Simulation summary

Within DFT-r2SCAN, Sc5Ni4Ru (P4/mmm, No. 123) is found to have an E_form of -0.51 eV/atom.

Zr2FeRh (P4/mmm, No. 123) was studied in DFT-r2SCAN, where its E_form equals -0.47 eV/atom.

Na5PS4F2 (Amm2, No. 38) was studied in DFT-r2SCAN, where its E_form equals -1.65 eV/atom.

WNi2Ir (I-4m2, No. 119) was studied in DFT-r2SCAN, where its E_form equals -0.18 eV/atom.

Within r²SCAN+U, Cd2MnPaO6 (P-1) is found to have an E_form of -2.37 eV/atom.

SrPdZn2 (R3m) was studied in DFT-r2SCAN, where its E_form equals -0.48 eV/atom.

C4H7NO4 (C2/c, No. 15) was studied in r²SCAN+rVV10, where its E_form equals -0.69 eV/atom.

Sr2Au6Ga (Fm-3m, No. 225) was studied in DFT-r2SCAN, where its E_form equals -0.58 eV/atom.